First-principles data

## NaCl-type caesium chloride, under 3 GPa pressure
HSE06@PBE results
calculated bandgap energy: 6.4 eV
experiment: CsCl (CsCl type, Pm-3m) at ambient pressure: band gap = 8.3 eV (mostly low-temperature values)

## ZnGeN2 (zinc germanium dinitride) (P3m1)
PBE results
structural energy difference relative to the Pna21 form: 195.1 meV per atom

## Rb2Ni3S4 (Fmmm), -0.75% uniaxial strain along [010]
PBEsol results
average electron effective mass: 1.06 m_0

## gamma-sodium ferrite, starting from the P41212 structure
HSE06 results
remark: not the ground state
calculated bandgap energy: 3.0 eV